First-principles data

| Crystal | System | Theory | Remark | Rigid-band EF − E_CBM of the pure host at equal electron concentration [eV] | Density of states at the Fermi energy for a rigid-band model of the pristine host with equal electron density [per eV per cm³] |
|---|---|---|---|---|---|
| α-Ga2O3 (R-3c) with H on 1.04% of the O sites (6.5×10²⁰ cm⁻³) | periodic array of neutral dopants, at the undoped r2SCAN lattice, no spin-orbit coupling | DFT (r2SCAN) | not checked against measurements | 0.883 | 1.3e+21 |